First-principles data

Calculations on the reaction Al(iPr-amd)I2* → AlI2* + iPr-amd* on Al/Cu-terminated θ-CuAl2(101) (iPr-amd: N,N'-diisopropylacetamidinate) with rev-vdW-DF2 yield a Al-N distance in the transition state (breaking bond) of 3.04 Å, a magnitude of the transition state's imaginary frequency (rigid slab) of 54 cm-1, a net Bader charge on the adsorbate in the transition state of -0.87 e and a zero-point correction to the forward barrier of -0.04 eV.